Computed values

InAl2NP2 (space group No. 44) by HSE06 (remark: doubtful) → hole mass (harmonic mean over directions) 0.533 m_e
AlBiV2O8 (space group No. 2) by r2SCAN (remark: doubtful) → hole mass (harmonic mean over directions) 1.513 m_e